First-principles data

Sc4AsSe4 (I4/m) was studied in DFT (r2SCAN), where its incompressibility equals 67 GPa. Within MACE-MPA-0 (machine-learned potential), Mo6Ti (Fmmm) is found to have an incompressibility of 264 GPa.